Computed values

Within r²SCAN, a Ga atom (bonded to 5 O at 1.85 to 2.26 Å) in low-density a-InGaZnO4 model with ρ = 5.53 g·cm⁻³ (quenched structure 8, no defects) (remark: such values missed their lab check; a learned potential made the glass) is found to have a quadrupole interaction constant C_Q of the ⁷¹Ga nucleus of 25.4 MHz and a quadrupole asymmetry parameter η of 0.19.

A Ga atom (bonded to 4 O; 3.31 Å from the defect) at interstitial H (charge +1; as a hydroxyl; nearest metals In at 2.8 Å, Ga at 2.9 Å, In at 2.9 Å, In at 3.1 Å and In at 3.1 Å) in amorphous In-Ga oxide (In:Ga = 3:1) was studied in HSE06 on r2SCAN geometries (remark: such values missed their lab check; a learned potential made the glass; includes a lasting rearrangement of the glass), where its quadrupole interaction constant C_Q of the ⁷¹Ga nucleus equals -11.4 MHz.

A Ga atom (bonded to 5 O; to 4 O without the defect; 3.37 Å from the defect) at an O vacancy (charge +2; the missing O was bonded to 3 Ga; nearest metals Ga at 2.1 Å, Ga at 2.1 Å, Ga at 2.3 Å, Ga at 2.7 Å and Ga at 3.1 Å) in Ga2O3 in the amorphous phase was studied in HSE06 on r2SCAN geometries (remark: such values missed their lab check; a learned potential made the glass), where its quadrupole interaction constant C_Q of the ⁷¹Ga nucleus equals 22.3 MHz.

Within r²SCAN, a Ga atom (neighbours O at 1.86, 1.86 and 1.88 Å; H at 1.60 Å; nearest metal Ga at 3.02 Å; 1.6 Å from the defect) at an O vacancy holding two H (charge 0; as two H on metals; the missing O was bonded to 3 Ga; nearest metals Ga at 1.8 Å, Ga at 2.0 Å, Ga at 2.4 Å, Ga at 2.8 Å and Zn at 3.2 Å) in amorphous oxide with a metal composition of In:Ga:Zn = 1:4:1 (remark: such values missed their lab check; a learned potential made the glass) is found to have a quadrupole interaction constant C_Q of the ⁷¹Ga nucleus of 18.2 MHz and a quadrupole asymmetry parameter η of 0.77.

A Ga atom (bonded to 5 O; 1.98 Å from the defect) at an O vacancy (charge +2; the missing O was bonded to 3 Ga; nearest metals Ga at 2.0 Å, Ga at 2.1 Å, Ga at 2.5 Å, In at 3.0 Å and Ga at 3.3 Å) in a-In-Ga-O (cation ratio In:Ga = 1:5) was studied in HSE06 on r2SCAN geometries (remark: such values missed their lab check; a learned potential made the glass), where its quadrupole interaction constant C_Q of the ⁷¹Ga nucleus equals -24.9 MHz.

A Ga atom (bonded to 4 O; 2.52 Å from the defect) at interstitial H (charge -1; as a hydroxyl; nearest metals Ga at 2.5 Å, Ga at 2.6 Å, Ga at 2.9 Å, Ga at 3.0 Å and Zn at 3.2 Å) in amorphous oxide with a metal composition of In:Ga:Zn = 1:2:1 was studied in LAK on r2SCAN geometries (remark: such values missed their lab check; a learned potential made the glass; metals trap two of the electrons, and in HSE06 such forms are almost never as stable as charge +1), where its quadrupole interaction constant C_Q of the ⁷¹Ga nucleus equals 17.1 MHz.

A Ga atom (bonded to 4 O; 3.94 Å from the defect) at an O vacancy holding one H (charge -1; as H on metal; the missing O was bonded to 3 In and 1 Ga; nearest metals In at 1.8 Å, In at 2.4 Å, Ga at 2.6 Å, In at 3.5 Å and In at 3.6 Å) in amorphous oxide with a metal composition of In:Ga:Zn = 2:1:1 was studied in LAK on r2SCAN geometries (remark: such values missed their lab check; a learned potential made the glass; it may ionize in a larger cell; metals trap two of the electrons, and in HSE06 such forms are almost never as stable as charge +1; includes a lasting rearrangement of the glass), where its quadrupole interaction constant C_Q of the ⁷¹Ga nucleus equals -7.3 MHz.

Within r²SCAN, a Ga atom (neighbours O at 1.85, 1.85 and 1.91 Å; H at 1.55 Å; nearest metal Ga at 2.73 Å; 1.55 Å from the defect) at interstitial H (charge -1; as H on metal; nearest metals Ga at 1.5 Å, Ga at 2.0 Å, Ga at 3.2 Å, Zn at 3.3 Å and Ga at 3.6 Å) in a-Ga-Zn-O (cation ratio Ga:Zn = 5:1) (remark: such values missed their lab check; a learned potential made the glass; usually not the lowest form at this charge; includes a lasting rearrangement of the glass; the sign means little, as η is near 1) is found to have a quadrupole interaction constant C_Q of the ⁷¹Ga nucleus of -25.1 MHz and a quadrupole asymmetry parameter η of 0.96.